According to PET-MAD-S 1.6 (machine-learned potential), Ti<sub>4</sub>CSe (F222, #22) has an average volume per atom of 16.3 Å3/atom. At the EAM (force field) level, Co<sub>3</sub>Al (Pm-3m, #221) shows an average volume per atom of 12.4 Å3/atom.